First-principles data

Compound & Space group & Functional & Hill shear modulus [GPa] & Isotropic Young's modulus in the Voigt–Reuss–Hill (VRH) scheme [GPa] & c11 [GPa] & c12 [GPa] & c13 [GPa] & c33 [GPa] \\
\hline
CaZnGe & P63/mmc, No. 194 & SevenNet-l3i5 (machine-learned potential) & 24.21 & 62.87 & 105.5 & 43.68 & 34.12 & 58.28 \\